r²SCAN+SOC run on Ca2Ag3Au3Ga4 (Imm2) finished: formation energy = -0.40 eV/atom
MACE-MPA-0 (machine-learned potential) run on HgAg2SiSTe3 (Cm, monoclinic) finished: volume = 30.9 Å³/atom
GFN1-xTB (tight binding) run on HfSi5C6 (R3, rhombohedral) finished: elastic constant C13 = 97.46 GPa, elastic constant C33 = 340.5 GPa, elastic constant C44 = 78.27 GPa, Poisson's ratio (Hill average) = 0.281, longitudinal speed of sound in a polycrystal = 8.187 km/s, transverse speed of sound in a polycrystal = 4.520 km/s
r2SCAN run on β-Mo2HfO8, +2% biaxial strain in the (001) plane, other dimensions held (remark: without LO-TO splitting) finished: highest zone-center phonon = 1024 cm-1
r2SCAN run on ZnCd3Ca2O6 (C2, monoclinic) finished: bulk modulus = 82 GPa
vdW-DF-cx run on Mo3Ru3N4 (P4mm, tetragonal) finished: density of states within about 0.2 eV of the Fermi level = 0.765 states/eV per atom, spin polarisation near the Fermi level = 1.73 %, largest spin moment on one atom = 0.431 μB
r2SCAN run on Fe3Co4Ge2 (P-3m1) finished: bulk modulus = 189 GPa
PBEsol run on NiLaO4 (P-1, triclinic), +2% uniaxial strain along [001] finished: longest distance from La to its first shell of neighbours = 2.572 Å, mean transverse strain = -0.740 %
HSE06 run on GaRh2Hf (I4/mmm, tetragonal) finished: calculated band gap = 0.00 eV
r2SCAN run on TaCa2O3 (C2/m, monoclinic) finished: formation energy = -2.48 eV/atom
r2SCAN run on Nb2VZr (Imm2, orthorhombic) finished: magnetic moment = 0.64 μB/atom
B1WC run on CdLiKS2 (I-4m2, tetragonal), on the lattice of KLiZnS2 finished: calculated smallest direct gap = 3.253 eV
vdW-DF-cx run on MgHgSn2P4 (I-4) finished: formation energy = -0.17 eV/atom
HSE06 run on Sc4PSe3 (Pm-3m), +2% biaxial strain in the (111) plane finished: volume = 20.1 Å³/atom
MN12-SX run on SiTe (Cmc21, orthorhombic), -2% biaxial strain in the (010) plane finished: calculated smallest direct gap = 1.182 eV
PBEsol run on W5Ta (Cmmm, orthorhombic) finished: longitudinal speed of sound in a polycrystal = 5.088 km/s, transverse speed of sound in a polycrystal = 2.730 km/s, elastic Debye temperature = 360.6 K